ωB97M-V/SMD//B3LYP-D4 predicts that the cleavage of the Ge-H bond of Ge(SiH3)3-H (a cluster model of SiGe) by F⁻ with NH4⁺ in aqueous solution (3 further explicit waters, etchant at 1 mol/L, its parts already together, direct path with no adduct) (remark: this method missed its lab check; ωB97M-V's barriers for Ge and SiGe are far above those from measured etch rates) has a Gibbs free energy barrier at 25 °C (largest rise from the reactants or any preceding minimum) of 152.4 kJ mol⁻¹ and a log10 of the reaction rate per bond in 1/s from the Eyring equation at 25 °C with the preassociated etchant complex at 1 M of -13.9.